* amorphous La2Si2O7, one Ne atom, at one cell's bottleneck, in a ring of 4 La and 4 O atoms, centred 1.61 Å from the nearest atom of the undisturbed glass, closest contact Ne to O 2.23 Å, at the transition state: r²SCAN+rVV10 (remark: a learned potential made the glass; bonds of the glass change) guest harm. vib. freq. (highest, glass fixed) 370 1/cm, guest harm. vib. freq. (2nd highest, glass fixed) 220 1/cm
* amorphous hydrogenated silicon carbide (a-SiC:H) containing 42 at.% hydrogen (Si₄₀C₄₄H₆₀ model), one Xe atom, at one cell's bottleneck, in a ring of 9 Si and 9 C atoms, centred 1.31 Å from the nearest atom of the undisturbed glass, closest contact Xe to H 2.27 Å, at the transition state: r²SCAN+rVV10 (remark: the glass is a bond-switching model) guest harm. vib. freq. (highest, glass fixed) 160 1/cm, guest harm. vib. freq. (2nd highest, glass fixed) 100 1/cm
* Y₂Si₂O₇ in the amorphous state, one Kr atom, at one cell's bottleneck, in a ring of 4 Y, 2 Si and 6 O atoms, centred 1.39 Å from the nearest atom of the undisturbed glass, closest contact Kr to O 2.71 Å, at the transition state: r²SCAN+rVV10 (remark: a learned potential made the glass; bonds of the glass change; a lower path may be missing) guest harm. vib. freq. (highest, glass fixed) 190 1/cm, guest harm. vib. freq. (2nd highest, glass fixed) 140 1/cm
* x = 1.75 composition of a-SiOₓ modeled by Si₄₀O₇₀, one NH3 molecule, at one cell's bottleneck, in a ring of 8 Si and 7 O atoms, centred 2.39 Å from the nearest atom of the undisturbed glass, closest contact H to O 1.98 Å, at the transition state: r²SCAN+rVV10 (remark: the glass is a bond-switching model) 7th highest harmonic vibrational wavenumber of the guest in the rigid glass 370 1/cm, 8th highest harmonic vibrational wavenumber of the guest in the rigid glass 320 1/cm, 9th highest harmonic vibrational wavenumber of the guest in the rigid glass 300 1/cm, 10th highest harmonic vibrational wavenumber of the guest in the rigid glass 200 1/cm, 11th highest harmonic vibrational wavenumber of the guest in the rigid glass 170 1/cm
* TiSi₂O₆ in the amorphous state, one Ne atom, energetically preferred site in one glass model, centered 3.03 Å from the nearest atom of the unperturbed network, closest approach Ne–O at 3.03 Å, guest at rest: r²SCAN+rVV10 (remark: a learned potential made the glass) guest harm. vib. freq. (highest, glass fixed) 70 1/cm, guest harm. vib. freq. (2nd highest, glass fixed) 30 1/cm
* P2O5-SiO2 glass with an atomic ratio Si:P of 8:1 (model composition Si₃₂P₄O₇₄), one Ar atom, at one cell's bottleneck, in a ring of 9 Si, 1 P and 10 O atoms, centred 1.56 Å from the nearest atom of the undisturbed glass, closest contact Ar to O 2.63 Å, at the transition state: r²SCAN+rVV10 (remark: the glass is a bond-switching model) guest harm. vib. freq. (highest, glass fixed) 210 1/cm, guest harm. vib. freq. (2nd highest, glass fixed) 170 1/cm
* GeO₂ in the amorphous state, one H2O molecule, energetically preferred site in one glass model, centered 2.5 Å from the nearest atom of the unperturbed network, closest approach H–O at 2.04 Å, guest at rest: r²SCAN+rVV10 (remark: a learned potential made the glass) 7th highest harmonic vibrational wavenumber of the guest in the rigid glass 350 1/cm, 8th highest harmonic vibrational wavenumber of the guest in the rigid glass 210 1/cm, 9th highest harmonic vibrational wavenumber of the guest in the rigid glass 160 1/cm
* ZrSiO₄ in the amorphous state, one H2 molecule, energetically preferred site in one glass model, centered 2.55 Å from the nearest atom of the unperturbed network, closest approach H–O at 2.43 Å, guest at rest: r²SCAN+rVV10 (remark: a learned potential made the glass) guest harm. vib. freq. (highest, glass fixed) 4340 1/cm, guest harm. vib. freq. (2nd highest, glass fixed) 480 1/cm, 3rd largest harmonic wavenumber of the guest species with the host immobilized 440 1/cm, 4th highest harmonic vibrational wavenumber of the guest in the rigid glass 310 1/cm, 5th highest harmonic vibrational wavenumber of the guest in the rigid glass 270 1/cm, 6th highest harmonic vibrational wavenumber of the guest in the rigid glass 200 1/cm